Computed values

Crystal & Space group & Case & Functional & Result \\
\hline
Mg2AsBr & R-3m & - & HSE06@PBE & theoretical smallest direct gap 1.553 eV \\
ScCu$_{3}$In$_{2}$O$_{6}$ & C2/m & (001) plane strained biaxially by +2.4% & MACE-MPA-0 (machine-learned potential) & volume 14.4 Å³ per atom \\